Calculated properties

We ran r2SCAN on SrTeO3 (space group C2/m) (temperature: 300, grain: 20) and found that its share of the heat-carrying phonons' scattering that is by four-phonon collisions at 300 K by the Boltzmann equation in r2SCAN is 15.0 % and its free path beyond which half of the heat is carried at 300 K by the Boltzmann equation in r2SCAN is 25.3 nm. We ran Boltzmann equation in the hybrid HSE06 on AgGa2Si2AsP4 (space group P1) and found that its share of the lattice thermal conductivity that is tunnelling between modes at 300 K by the Boltzmann equation in HSE06 is 0.47 %, its ratio of the best direction's lattice thermal conductivity to the worst's at 300 K by the Boltzmann equation in HSE06 is 1.14, its lattice thermal conductivity in its worst direction at 300 K by the Boltzmann equation in HSE06 is 11.69 W/(m K), its mean width of the phonons, as a share of their frequency, at 300 K by the Boltzmann equation in HSE06 is 0.68 %, its mean lattice thermal conductivity at 300 K by the Boltzmann equation in HSE06 is 12.55 W/(m K) and its mean lattice thermal conductivity in HSE06 at 300 K in grains of 50 nm is 2.8 W/(m K).